First-principles data

compound & symmetry & case & theory & remark & smallest-magnitude principal component of A(²⁷Al) [MHz] & principal ²⁷Al hyperfine coupling of second-largest magnitude [MHz] & largest-magnitude principal value of the ²⁷Al hyperfine tensor [MHz] \\
\hline
alpha-aluminium oxide & R-3c, No. 167 & carbon at the aluminum position neighboring an aluminum monovacancy, charge +3, spin 5/2, about C1 symmetry, nucleus: Al with 6 O at 1.91 to 1.93 Å, part of the defect, 3.69 Å from the atom with the most spin & hybrid DFT (HSE06) & the isotropic part lacks core polarization & 0.09 & -0.49 & -0.50 \\
wurtzite aluminium nitride & P6$_3$mc, No. 186 & phosphorus at the nitrogen position, charge +3, spin 1/2, about C1 symmetry, nucleus: Al with 3 N at 1.82 to 1.87 Å and 1 P at 2.22 Å, 2.22 Å from the atom with the most spin & hybrid DFT (HSE06) & a lower, rearranged state exists; the isotropic part lacks core polarization & -13.7 & -13.8 & -14.3 \\